ωB97M-V//ωB97X-D3(BJ) run on gaseous Pt(NH2)F5 (remark: the singlet is spin-contaminated, so the true gap may be twice this; strong spin-orbit coupling is left out) finished: ΔE(triplet → singlet) = 3.3 kJ mol⁻¹
PW6B95-D3(BJ)//ωB97X-D3(BJ) run on gaseous MoHCpCl2 (remark: the singlet is spin-contaminated, so the true gap may be twice this) finished: ΔE(triplet → singlet) = 6.9 kJ mol⁻¹
PBE0-D3(BJ)//ωB97X-D3(BJ) run on gaseous IrH(OH)Cl3 (remark: strong spin-orbit coupling is left out) finished: ΔE(triplet → singlet) = 29.5 kJ mol⁻¹
ωB97M-V//ωB97X-D3(BJ) run on gaseous NiH(dmap), dmap: 1-dimethylamino-2-propoxide (remark: the singlet is spin-contaminated, so the true gap may be twice this) finished: ΔE(triplet → singlet) = 30.2 kJ mol⁻¹
ωB97M-V//ωB97X-D3(BJ) run on gaseous Rh(N(CH3)2)Cl2 (remark: a ground state's spin is unsure) finished: ΔE(triplet → singlet) = 6.9 kJ mol⁻¹
PBE0-D3(BJ)//ωB97X-D3(BJ) run on gaseous RhO(acac)(cod), acac: acetylacetonate, cod: 1,5-cyclooctadiene (remark: the singlet is spin-contaminated, so the true gap may be twice this) finished: ΔE(triplet → singlet) = 20.7 kJ mol⁻¹
r2SCAN-D4//ωB97X-D3(BJ) run on gaseous Ir(SiHCl2)Cl2 (remark: the singlet is spin-contaminated, so the true gap may be twice this; strong spin-orbit coupling is left out) finished: ΔE(triplet → singlet) = 20.7 kJ mol⁻¹
PW6B95-D3(BJ)//ωB97X-D3(BJ) run on gaseous MoH2(EtCp)(SiH3) finished: ΔE(triplet → singlet) = 7.9 kJ mol⁻¹